DFT results

When tetragonal AlScCu$_2$O$_2$Te$_2$ (P4mm) is calculated with DFT-r2SCAN, the lowest optical phonon at the zone centre (negative if imaginary) is -32.87 cm⁻¹.
We ran PET-MAD-S 1.6 (machine-learned potential) on trigonal Ga$_2$AlAsBi$_2$ (P3m1) and found that its bulk modulus is 48 GPa.
When BaPbIn2N2 (Imma) is calculated with DFT-HSE06, the calculated band gap is 0.0 eV.
When monoclinic TaNbAsN (Pc) is calculated with PET-OMAD-S (machine-learned potential), the lowest optical phonon at the zone centre (negative if imaginary) is 117.5 cm⁻¹.
When rhombohedral ScAs$_3$Se$_2$Te$_4$ (R3m) is calculated with DFT-HSE06, the calculated smallest direct gap is 0.850 eV.
When tetragonal CoNiCu$_2$ (I$\bar{4}$m2) is calculated with DFT-r2SCAN, the volume is 11 Å³/atom.
When monoclinic Mg$_2$HgN$_2$ (C2/m) is calculated with r2SCAN+rVV10, the mean electron effective mass is 0.29 m_e.
We ran HSE03 on tetragonal Pd$_2$PtAl (P4/mmm) and found that its density of states within about 0.2 eV of the Fermi level is 0.356 states/eV per atom and its mean Fermi velocity is 7.853 10⁵ m/s.
When monoclinic Ca$_4$Pd$_4$ZnCd (C2/m) is calculated with r2SCAN+SOC, the density of states within about 0.2 eV of the Fermi level is 0.402 states/eV per atom.
We ran TM on tetragonal Ca$_2$TaO$_4$ (I4/mmm) (at 2 GPa) and found that its volume is 13 Å³/atom.
When ScV2Al4 (I4/mmm) is calculated with DFT-r2SCAN, the volume is 16 Å³/atom.
When tetragonal La$_2$CuZnAl$_6$ (P4mm) is calculated with DFT-HSE06, the formation energy is -0.5 eV/atom.